Computed values

[r2SCAN] Cs₃InBr₄ [I4/mmm]: second-order elastic constant C33 = 32.14 GPa, second-order elastic constant C44 = 2.53 GPa, Poisson's ratio (Voigt–Reuss–Hill average) = 0.327, polycrystalline P-wave velocity = 2.334 km s⁻¹, polycrystalline transverse sound velocity = 1.183 km s⁻¹, Debye temperature from elastic wave velocities = 110.3 K
[r2SCAN] TaRu3 [R-3m]: V/N = 15 Å³ per atom
[PBEsol] Mn₄Co₈Ga₃Al [R3̄m]: average DOS within approximately ±0.4 eV of the Fermi level = 0.685 states/eV per atom, near-EF spin polarization = 62.51 %, highest spin magnetic moment among all atomic sites = 2.644 Bohr magnetons
[PBEsol] Ru₂Al₃(1 0 1) slab [I4/mmm], film 12.0 angstroms in thickness: surface formation energy = 2.8 J m-2
[PBEsol] scheelite-type strontium chromate(VI), vanadium incorporated on the Cr sublattice, 12.5% V-doped: total magnetic moment per cell = 1 Bohr magnetons, highest spin magnetic moment among all atomic sites = 0.169 Bohr magnetons
[HSE06] ordered Cd₀.₇₅Hg₀.₂₅S [P1], v_S× center (site 1 of 8), 32 atoms per supercell: computed widest DOS gap near the Fermi level EF = 2.162 eV, computed energy gap between occupied and unoccupied states = 2.162 eV
[HSE06] Mg₃CdZn₂O₆ [C222], Fᵢ× center, 24-atom simulation cell, with respect to the elemental phases (remark: doubtful: it includes the strain energy of another functional's geometry): ΔEf = 0.6 eV
[HSE12s] Li₁₄MnCuO₉ [P3]: net spin moment = 0.2 μB per atom
[HSE06] CaAu₄Cd₂ [I4/mmm], Pt_Au center, 1/16 substitution: average DOS within approximately ±0.4 eV of the Fermi level = 0.263 states/eV per atom
[r2SCAN] LaNi₃GaB [P3̄1m], v_Ga× center, 36-atom simulation cell, with respect to the elemental phases (remark: doubtful): ΔEf = 1.0 eV
[PET-OMat-S (machine-learned potential)] YFe₄Si₂(1 0 0) slab [P4₂/mnm], film 10.5 angstroms in thickness: surface formation energy = 2.0 J m-2
[rMS-RPBEl] La₄SbTe₇ [P4̄m2], v_Te× center (site 3 of 5), 24-atom simulation cell, with respect to the elemental phases (remark: doubtful: it includes the strain energy of another functional's geometry): ΔEf = 0.3 eV